Relaxed structures from a DFT study of Be on Ga's site next to S on As's site in InGaAs2 (P-4m2); In and Ga in alternate (001) planes (the real alloy is mostly random)

They can include metastable forms, forms that only their symmetry keeps from distorting, and reference structures, such as a clean host or a free molecule. Many lattices were held, and may come from another functional. Learned potentials proposed many of the starting structures, and made any amorphous part.

A supercell with the defect (31 As, 1 Be, 15 Ga, 16 In and 1 S atoms), relaxed in r2SCAN:
64
Lattice="8.306 -8.306 0 8.306 8.306 0 0 0 11.8449" pbc="T T T"
In 8.302 -8.28 0.014
In 4.168 -4.138 0.019
In 8.323 -4.082 0.049
In 4.169 0.01 0.012
In 8.319 -0.032 0.045
In 12.459 0.017 0.006
In 4.154 4.154 0.002
In 8.304 4.156 0.012
As 8.302 -6.206 1.601
As 12.44 -2.071 1.606
As 4.16 2.064 1.62
As 8.3 2.078 1.601
As 12.468 2.104 1.62
As 8.327 6.239 1.596
S 4.224 -2.072 1.652
As 8.158 -2.056 1.687
Be 6.176 -2.102 2.911
Ga 10.31 -2.084 2.941
Ga 6.242 -6.175 3.004
Ga 10.372 -6.231 2.959
Ga 2.079 -2.08 2.992
Ga 6.24 1.999 2.998
Ga 10.373 2.064 2.956
Ga 6.226 6.22 2.975
As 6.216 -4.019 4.223
As 6.218 -0.164 4.209
As 10.379 -4.159 4.324
As 2.107 0 4.328
As 10.381 -0.01 4.322
As 14.537 0.009 4.321
As 6.23 4.121 4.318
As 10.412 4.141 4.322
In 8.308 -8.3 5.921
In 4.216 -4.135 5.897
In 8.257 -4.124 5.873
In 12.459 -4.142 5.925
In 4.224 0.007 5.894
In 8.254 -0.013 5.865
In 12.458 0.014 5.925
In 8.308 4.163 5.916
As 8.306 -6.205 7.509
As 4.159 -2.067 7.511
As 8.306 -2.068 7.51
As 12.46 -2.067 7.521
As 4.16 2.072 7.516
As 8.303 2.061 7.501
As 12.466 2.096 7.516
As 8.311 6.234 7.522
Ga 2.089 -2.087 8.874
Ga 6.231 -2.089 8.873
Ga 10.38 -2.086 8.881
Ga 2.084 2.069 8.887
Ga 6.231 2.061 8.888
Ga 10.386 2.063 8.883
Ga 14.535 2.07 8.892
Ga 6.23 6.219 8.885
As 6.235 4.139 10.25
As 10.376 -4.161 10.254
As 6.249 -4.144 10.27
As 2.079 -0.03 10.264
As 6.249 -0.031 10.264
As 10.378 -0.012 10.255
As 14.539 -0.011 10.251
As 10.389 4.16 10.264

A supercell with the defect (31 As, 1 Be, 15 Ga, 16 In and 1 S atoms), relaxed in HSE06:
64
Lattice="8.306 -8.306 0 8.306 8.306 0 0 0 11.8449" pbc="T T T"
In 8.303 -8.279 0.013
In 4.169 -4.139 0.02
In 8.319 -4.083 0.049
In 4.171 0.01 0.014
In 8.316 -0.037 0.047
In 12.459 0.017 0.007
In 4.153 4.153 0
In 8.303 4.153 0.011
As 8.303 -6.205 1.599
S 4.228 -2.074 1.65
As 12.437 -2.071 1.602
As 4.162 2.066 1.616
As 8.302 2.076 1.597
As 12.47 2.103 1.617
As 8.328 6.239 1.59
As 8.153 -2.058 1.687
Be 6.175 -2.103 2.911
Ga 10.308 -2.086 2.944
Ga 6.244 -6.174 3.006
Ga 10.374 -6.232 2.959
Ga 2.083 -2.081 2.989
Ga 6.242 1.996 3
Ga 10.375 2.063 2.957
Ga 6.226 6.22 2.971
As 6.214 -4.015 4.225
As 6.22 -0.169 4.21
As 10.378 -4.159 4.33
As 2.107 -0.001 4.33
As 10.382 -0.01 4.328
As 14.538 0.008 4.325
As 6.23 4.122 4.321
As 10.41 4.141 4.325
In 8.309 -8.3 5.92
In 4.213 -4.133 5.895
In 8.254 -4.124 5.873
In 12.459 -4.143 5.924
In 4.224 0.004 5.891
In 8.255 -0.015 5.865
In 12.46 0.015 5.926
In 8.308 4.164 5.917
As 8.305 -6.205 7.504
As 4.159 -2.066 7.508
As 8.306 -2.068 7.507
As 12.461 -2.067 7.517
As 4.159 2.071 7.509
As 8.303 2.061 7.496
As 12.465 2.098 7.512
As 8.313 6.235 7.519
Ga 2.09 -2.086 8.876
Ga 6.23 -2.088 8.875
Ga 10.381 -2.085 8.882
Ga 2.083 2.07 8.885
Ga 6.231 2.062 8.886
Ga 10.385 2.063 8.883
Ga 14.534 2.071 8.89
Ga 6.23 6.22 8.885
As 10.374 -4.16 10.259
As 6.247 -4.143 10.273
As 2.081 -0.027 10.269
As 6.249 -0.029 10.268
As 10.377 -0.012 10.261
As 14.539 -0.008 10.256
As 6.234 4.141 10.252
As 10.389 4.16 10.27

A supercell with the defect (31 As, 1 Be, 15 Ga, 16 In and 1 S atoms), relaxed in PBEsol:
64
Lattice="8.306 -8.306 0 8.306 8.306 0 0 0 11.8449" pbc="T T T"
In 8.303 -8.275 0.016
In 4.172 -4.131 0.022
In 8.324 -4.073 0.049
In 12.462 -4.148 0.002
In 4.172 0.016 0.016
In 8.317 -0.036 0.047
In 12.459 0.023 0.006
In 8.304 4.157 0.013
As 8.301 -6.198 1.601
As 12.435 -2.065 1.607
As 4.164 2.072 1.625
As 8.3 2.078 1.6
As 12.471 2.107 1.623
As 8.33 6.242 1.596
S 4.236 -2.069 1.657
As 8.143 -2.053 1.697
Be 6.141 -2.115 2.882
Ga 10.303 -2.09 2.944
Ga 6.244 -6.175 3.01
Ga 10.372 -6.234 2.958
Ga 2.088 -2.082 2.993
Ga 6.243 1.987 3.003
Ga 10.373 2.06 2.954
Ga 6.227 6.217 2.972
As 6.21 -4.009 4.218
As 6.223 -0.19 4.195
As 10.378 -4.161 4.327
As 2.109 0 4.33
As 10.383 -0.013 4.323
As 14.538 0.007 4.321
As 6.229 4.117 4.317
As 10.411 4.136 4.324
In 8.309 -8.299 5.921
In 4.214 -4.135 5.897
In 8.252 -4.117 5.869
In 12.46 -4.14 5.927
In 4.233 0.008 5.887
In 8.254 -0.017 5.86
In 12.46 0.016 5.926
In 8.307 4.168 5.917
As 8.306 -6.199 7.505
As 4.158 -2.063 7.507
As 8.305 -2.065 7.511
As 12.461 -2.064 7.522
As 4.161 2.071 7.513
As 8.303 2.061 7.496
As 12.465 2.098 7.516
As 8.313 6.238 7.525
Ga 2.091 -2.089 8.877
Ga 6.228 -2.091 8.872
Ga 10.381 -2.087 8.882
Ga 2.084 2.067 8.885
Ga 6.232 2.059 8.886
Ga 10.385 2.061 8.883
Ga 14.536 2.068 8.89
Ga 6.23 6.218 8.886
As 6.236 4.138 10.25
As 10.376 -4.162 10.256
As 6.252 -4.144 10.269
As 2.08 -0.03 10.267
As 6.251 -0.033 10.264
As 10.377 -0.014 10.257
As 14.54 -0.011 10.253
As 10.39 4.158 10.267

A supercell with the defect (31 As, 1 Be, 15 Ga, 16 In and 1 S atoms), relaxed in RPBE:
64
Lattice="8.306 -8.306 0 8.306 8.306 0 0 0 11.8449" pbc="T T T"
In 8.306 -8.27 0.018
In 4.178 -4.129 0.023
In 4.177 0.018 0.017
In 8.32 -0.035 0.049
In 12.462 0.025 0.009
In 4.16 4.16 0.005
In 8.305 4.162 0.012
In 8.33 -4.065 0.054
As 8.3 -6.194 1.604
As 12.427 -2.066 1.61
As 4.164 2.073 1.627
As 8.297 2.081 1.6
As 12.473 2.108 1.625
As 8.332 6.245 1.599
S 4.247 -2.068 1.664
As 8.116 -2.049 1.705
Be 6.126 -2.116 2.872
Ga 10.287 -2.091 2.941
Ga 6.244 -6.169 3.015
Ga 10.371 -6.234 2.96
Ga 2.09 -2.083 2.997
Ga 6.243 1.974 3.006
Ga 10.372 2.059 2.952
Ga 6.224 6.213 2.971
As 6.205 -3.991 4.204
As 6.224 -0.214 4.181
As 10.375 -4.161 4.328
As 2.113 0 4.332
As 10.383 -0.014 4.32
As 14.54 0.006 4.319
As 6.229 4.11 4.314
As 10.413 4.134 4.324
In 8.311 -8.298 5.921
In 4.218 -4.134 5.896
In 8.242 -4.113 5.865
In 12.459 -4.138 5.926
In 4.243 0.007 5.885
In 8.25 -0.016 5.855
In 12.461 0.017 5.924
In 8.307 4.168 5.916
As 8.305 -6.197 7.503
As 4.157 -2.063 7.509
As 8.307 -2.064 7.512
As 12.462 -2.063 7.523
As 4.161 2.07 7.511
As 8.303 2.059 7.494
As 12.466 2.099 7.517
As 8.314 6.237 7.525
Ga 2.091 -2.091 8.878
Ga 6.228 -2.094 8.872
Ga 10.383 -2.089 8.883
Ga 2.083 2.064 8.883
Ga 6.232 2.057 8.885
Ga 10.384 2.061 8.883
Ga 14.538 2.068 8.891
Ga 6.232 6.218 8.886
As 6.237 4.137 10.247
As 10.38 -4.165 10.255
As 6.258 -4.146 10.269
As 2.083 -0.031 10.267
As 6.254 -0.033 10.262
As 10.379 -0.016 10.257
As 14.543 -0.012 10.253
As 10.393 4.156 10.268
